CdGa4As4Se [Cm, monoclinic]; LDA; calculated energy gap between occupied and unoccupied states 0.000 eV
Ba2ScTaS6 [R-3, rhombohedral], (11-20) surface, slab thickness = 3.5 Å; GGA-PBE; IP 5.4 eV
BiSb3S3Te3 [P1, triclinic], neutral Li at an interstitial site (Li(i)), 30-atom supercell, referenced to the pure elements; LDA (remark: doubtful: it includes the strain energy of another functional's geometry); formation enthalpy -1.0 eV
HfZrS4 [P-3m1, trigonal], neutral S-site vacancy (VS) (next to 3 Hf), +1.5% biaxial strain in the (0001) plane, 24-atom supercell; HSE03 (remark: doubtful: the moment doesn't fit the electron count, so bands are partly filled on this k-mesh); calculated largest gap near EF 0.800 eV; calculated energy gap between occupied and unoccupied states 0.000 eV; M_tot per cell 1.5 μB; largest on-site spin moment 0.171 μB
ZrNBr [R-3m, rhombohedral], 2D sheet, 3L; PBE+D3(BJ); hole effective mass (harmonic mean over directions) 3.394 m_0
CaCo2As2 [I4/mmm, tetragonal]; SevenNet-l3i5 (machine-learned potential); V/N 17 Å³/atom
SnCdTe2 [R-3m, rhombohedral], (11-20) surface, slab thickness = 4.4 Å; LDA; IP 5.1 eV
GaP, (110) thin film, thickness ≈ 10 Å; HSE06@PBE; EA 4.2 eV